1. amorphous-phase InGaZnO4, O atom (bonded to 2 Ga and 1 Zn; 3.48 Å from the defect) at an O vacancy (charge +2; the missing O was bonded to 2 In, 1 Ga and 1 Zn; nearest metals Zn at 2.5 Å, In at 2.5 Å, Ga at 2.7 Å, In at 2.8 Å and Zn at 3.1 Å): LAK on r2SCAN geometries (remark: such values missed their lab check; a learned potential made the glass) electric quadrupole coupling constant C_Q of the O-17 nucleus 5.19 MHz